Formula & Space group & Case & Method & Result & observed \\
\hline
HfNbN2 & P-3m1 & - & PBEsol & wavenumber of the lowest-lying optical phonon at the Brillouin zone centre (negative if imaginary) 99.93 cm^-1; phonon-limited basal-plane resistivity at 300 K 62.00 μΩ cm; phonon-limited electrical resistivity ρ_c at 300 K 39.33 μΩ cm; λ 0.513; electronic MFP λ_e (T = 300 K) 4.422 nm & - \\
Ce3Li2NaS6 & C2/m & - & AM05 & calculated band gap 0.00 eV & - \\
TiSiC2 & R3m & - & SOGGA & atomic volume 11.5 Å³ per atom & - \\
PbSn3Cs4Sb4 & P3m1 & -1.6% biaxial strain in the (10-10) plane & PBEsol & calculated direct gap E_g,dir 0.483 eV & - \\
CsNaGe2H6 & Pm & - & PBEsol & modulus of rigidity (Hill average) 4.93 GPa; aggregate Young's modulus Y (VRH) 12.22 GPa; ν_H 0.240; polycrystalline longitudinal sound velocity 2.281 km/s; S-wave velocity of the polycrystalline material 1.335 km/s & - \\
Sn2SrSb2 & C2/m & - & PET-OMAD-S (machine-learned potential) & atomic volume 31.5 Å³ per atom & - \\
Bi2Mg2LiK & P4mm & - & LAK & atomic volume 33.1 Å³ per atom & - \\
Ru4Ca2Sr2SiGe3 & I4mm & +1.6% biaxial strain in the (001) plane & r²SCAN & density of states N(E) averaged over approximately E_F ± 0.4 eV 0.366 states/eV per atom; strain energy per atom 5.838 meV per atom; ⟨σ_∥⟩ (tension positive) 2.719 GPa & - \\
D022-Mn3Ga & I4/mmm & +1% uniaxial strain along [001] & WC & calculated band gap 0.00 eV & unstrained Mn3Ga (tetragonal DO22, I4/mmm): band gap 0 eV (a metal, no gap) \\
ZnAuCsTe2 & Cmme & - & SevenNet-0 (machine-learned potential) & modulus of rigidity (Hill average) 5.49 GPa; aggregate Young's modulus Y (VRH) 14.65 GPa; ν_H 0.334; polycrystalline longitudinal sound velocity 1.949 km/s; S-wave velocity of the polycrystalline material 0.972 km/s; θ_D^el 97.29 K & - \\
AgLiSe & Cmme & - & HSE06 & formation energy per atom -0.78 eV atom⁻¹ & - \\
Ga2Al2PAs2Sb & P1 & - & r2SCANh & atomic volume 23.5 Å³ per atom & - \\